Simulation summary

## monoclinic HfO2 (P21/c), Re on Hf's site, net spin 3 μB at charge -2 and 2 μB at charge -3, in a metastable form at charge -3
r²SCAN results
remark: one charge is never the lowest (negative U); the spin is unsure; one charge would lose its carrier to a band
configuration coordinate displacement ΔQ for the -2/-3 transition: 3.51 amu^½ Å
ΔR_max between charge states -2 and -3: 0.19 Å